Computed values

compound	symmetry	system	method	result
rhombohedral magnesium lanthanum titanium oxide MgLa2TiO6	R-3	-	PBE	E_f -3.3 eV atom⁻¹
cubic hafnium monoboride	Fm-3m	in the HfC lattice	LDA	near-Fermi-level density of states (DOS, window half-width ≈ 0.2 eV) 0.491 states/eV per atom; ⟨v_F⟩ 7.288 10⁵ m/s
tetragonal strontium hafnium tin oxide Sr2HfSnO6	P4/m	biaxial ε_∥ = +1%, (001) plane	LDA	calculated electronic band gap 3.4 eV
rhombohedral indium gallium aluminum oxide InGaAl2O6	R3	biaxial ε_∥ = -3.6%, (0001) plane	PBEsol	a-axis length 4.839 Å; cell parameter along the c axis 13.69 Å; D_calc 6.002 g/cm3; avg. NN distance r_NN 1.875 Å; shortest Al–neighbor distance in the first coordination shell 1.839 Å; maximum first-shell bond length around aluminum 1.963 Å